DFT results

- LaYGeI2 (space group P2/m): PBEsol0 (remark: doubtful: it includes the strain energy of another functional's geometry) energy of mixing from La2GeI2 and Y2GeI2 in the R-3m structure 12.40 meV/atom